DFT results

monoclinic Mn$_2$CoH$_7$ in C2, no. 5 was studied in r2SCAN meta-GGA, where its calculated lowest direct bandgap equals 1.46 eV. orthorhombic KTaS$_3$ in Cmc2$_1$, no. 36 was studied in r2SCAN+rVV10, where its density equals 4.20 g/cm3, its energy relative to competing phases equals 1 meV/atom and its energy of cohesion equals 4.99 eV/atom. Mg3Ti6C2N7 in I41/a was studied in r2SCAN meta-GGA, where its average volume per atom equals 9.8 Å³/atom. Eu2GaO4 in I4/mmm was studied in r2SCAN meta-GGA, where its modulus of rigidity equals 85 GPa and its Young's modulus of elasticity equals 218 GPa.